When an N atom (in C8H14HfNO; bonded to 2 C and Hf) of the adsorbed product of the step O-Hf(C5H5)(NMe2)2* + MeOH → O-Hf(C5H5)(NMe2)(OMe)* + HNMe2 (earlier: HfCp(NMe2)3 binds at O-H and loses NMe2 as HNMe2) on α-cristobalite SiO2(101) slab with single (Q3) silanols at a coverage of 4.9 nm⁻² (coverage 0.61 per nm²) is calculated with r2SCAN ΔSCF on r2SCAN+rVV10 geometries (remark: its lab check passed, but had no case like this; the product may have lower forms), the N 1s BE (vs. E_vac of the adsorbate-free surface, one-point calibration to experiment) is 403.20 eV. We ran PBEsol ΔSCF on r2SCAN+rVV10 geometries on a surface N atom (bonded to 2 Si, and to Mg of the adsorbate; 1.5 Å below the adsorbate-free surface's top heavy atom) beside the adsorbed product of the step N-H* + MgCp2 → N-Mg(C5H5)* + CpH on (0001) surface of β-Si3N4 with NH2 and NH coverages of 6.0 and 6.0 nm⁻² (coverage 0.67 per nm²) (remark: its lab check passed, but had no case like this; the product may have lower forms) and found that its N 1s BE (vs. E_vac of the adsorbate-free surface, one-point calibration to experiment) is 399.42 eV and its N 1s binding energy shift relative to the substrate peak is -1.13 eV.